With DFT-PBEsol, we obtain for Si4C3Ge in P-4m2, tetragonal a D(E) averaged from about 0.2 eV below to about 0.2 eV above E_F of 0.179 states/eV per atom.
With DFT-PBEsol, we obtain for the titanium vanadium germanide TiVGe4 in F222, orthorhombic ((001) in-plane biaxial strain of -1.6%) a D(E) averaged from about 0.2 eV below to about 0.2 eV above E_F of 0.389 states/eV per atom and a mean biaxial stress (tension positive) of -4.396 GPa.
Calculations on CuZn intermetallic in R-3m, rhombohedral ((0001) in-plane biaxial strain of +1.5%) with DFT-PBE yield a D(E) averaged from about 0.2 eV below to about 0.2 eV above E_F of 0.277 states/eV per atom and a mean biaxial stress (tension positive) of 3.070 GPa.
Calculations on YAg2 intermetallic in P6/mmm, hexagonal (cell parameters taken from YGa2) with DFT-PBEsol yield a D(E) averaged from about 0.2 eV below to about 0.2 eV above E_F of 0.717 states/eV per atom and an average Fermi velocity of 4.927 10⁵ m/s.
Calculations on Co2Au in P63/mmc (at 6 GPa) with DFT-PBEsol yield a D(E) averaged from about 0.2 eV below to about 0.2 eV above E_F of 1.529 states/eV per atom, a spin polarization P close to the Fermi level of -78.74 % and a maximum spin magnetic moment on a single atom of 1.781 μB.
With optB86b-vdW, we obtain for Ti5C2N3 in I4/mmm, tetragonal ((110) in-plane biaxial strain of +1%, no out-of-plane cell relaxation) a D(E) averaged from about 0.2 eV below to about 0.2 eV above E_F of 0.349 states/eV per atom.
With DFT-PBEsol, we obtain for the gallium aluminum telluride GaAlTe3 in C2/m, monoclinic (remark: doubtful) a D(E) averaged from about 0.2 eV below to about 0.2 eV above E_F of 0.116 states/eV per atom.
With revPBE, we obtain for CuZr in Pm-3m (+3% biaxial strain in the (111) plane, other dimensions held) a D(E) averaged from about 0.2 eV below to about 0.2 eV above E_F of 1.218 states/eV per atom, an average Fermi velocity of 2.909 10⁵ m/s, a spin polarization P close to the Fermi level of -11.39 % and a maximum spin magnetic moment on a single atom of 0.392 μB.
With DFT (LDA), we obtain for ordered CoPtSi0.5Ge0.5 in P-6m2, hexagonal a D(E) averaged from about 0.2 eV below to about 0.2 eV above E_F of 0.732 states/eV per atom, a spin polarization P close to the Fermi level of -11.00 % and a maximum spin magnetic moment on a single atom of 0.364 μB.
Calculations on RhCo intermetallic in P-6m2, hexagonal with DFT-PBEsol yield a D(E) averaged from about 0.2 eV below to about 0.2 eV above E_F of 1.200 states/eV per atom, an average Fermi velocity of 3.388 10⁵ m/s, a spin polarization P close to the Fermi level of -12.67 % and a maximum spin magnetic moment on a single atom of 1.890 μB.
Calculations on a nanosheet of tantalum tin sulfide TaSnS4 (biaxially strained in plane by +2%) with DFT-PBE yield a D(E) averaged from about 0.2 eV below to about 0.2 eV above E_F of 0.403 states/eV per atom, a strain energy per atom of 6.439 meV/atom and an average in-plane stress (tensile positive) of 1.379 N/m.
Calculations on NbSbI in P-6m2, hexagonal with LDA (VWN) yield a D(E) averaged from about 0.2 eV below to about 0.2 eV above E_F of 0.615 states/eV per atom.
Calculations on ordered NiGe0.25Si0.75 in Pm, monoclinic ((001) in-plane biaxial strain of +1.2%) with DFT-PBEsol yield a D(E) averaged from about 0.2 eV below to about 0.2 eV above E_F of 0.258 states/eV per atom, a strain energy per atom of 2.760 meV/atom and a mean biaxial stress (tension positive) of 3.220 GPa.
With DFT (LDA), we obtain for LaMnO3 in Pm-3m a D(E) averaged from about 0.2 eV below to about 0.2 eV above E_F of 0.256 states/eV per atom, a spin polarization P close to the Fermi level of -28.56 % and a maximum spin magnetic moment on a single atom of 3.080 μB. In experiments on LaMnO3 (orthorhombic, Pnma), the ordered moment is 3.7 μB (for Mn, 4.2 K).
With DFT-PBEsol, we obtain for MnCoNi6 intermetallic in C2/m, monoclinic ((001) in-plane biaxial strain of +1%) a D(E) averaged from about 0.2 eV below to about 0.2 eV above E_F of 1.326 states/eV per atom, a spin polarization P close to the Fermi level of -64.85 % and a maximum spin magnetic moment on a single atom of 3.141 μB.
With DFT-PBE, we obtain for the titanium niobium nitride TiNb2N3 in P-3m1, trigonal a D(E) averaged from about 0.2 eV below to about 0.2 eV above E_F of 0.456 states/eV per atom.